DFT results

We ran DFT-r2SCAN on Ba2 Hf1 Te4 (space group P2_1/m, monoclinic) and found that its computed width of the largest electronic gap close to EF is 1.863 eV and its computed occupied-unoccupied gap is 1.863 eV.

When As1 Bi1 Sr2 Zn1 (space group Cmc2_1, orthorhombic) is calculated with DFT-r2SCAN, the computed width of the largest electronic gap close to EF is 0.376 eV and the computed occupied-unoccupied gap is 0.376 eV.